compound	case	method	remark	result
amorphous HfO2 with 6.7 OH per nm²	MoO2Cl2 adsorbed on a full inhibitor layer of bis(dimethylamino)dimethylsilane (bound by SiMe2(NMe2)2 + H* → SiC4H12N* + C2H7N; 1.7 per nm²), less one molecule per cell,, 1.19 nm² cell, gas at 10 Pa	transition-state theory on r2SCAN+rVV10	not checked against measurements; one patch of a glass that a learned potential made; with estimated vibrations	log10 of the equilibrium fractional coverage by the intact molecule, ignoring reactions (400 °C) -2.7
bare TiN(100)	Mo(CO)6 adsorbed on a full inhibitor layer of butanal (bound by butanal → C4H7O* + ½ H2; 5.6 per nm²), 1.78 nm² cell, gas at 10 Pa	transition-state theory on optB88-vdW//r2SCAN+rVV10	not checked against measurements; with estimated vibrations	log10 of the equilibrium fractional coverage by the intact molecule, ignoring reactions (250 °C) -6.2